First-principles data

Calculations on CH3 adsorbed on bare Rh(111) (coverage 1.01 per nm², intact) with vdW-DF2 yield a shortest bond from adsorbate C to surface Rh of 2.13 Å.